Compound, Symmetry, Functional, Result
orthorhombic Sr3Rh2Au2Ge4, Immm, r2SCAN, nearest-neighbour Ge–Ge distance 2.46 Å; NN Rh–Ge separation 2.47 Å; NN Au–Ge separation 2.56 Å; NN Sr–Au separation 3.31 Å; NN Sr–Ge separation 3.31 Å
tetragonal CaZn2Al2, P4/nmm, r2SCAN, reflectivity (450 nm) 54 %; reflectivity (550 nm) 58 %; reflectivity (633 nm) 52 %; reflectivity (650 nm) 50 %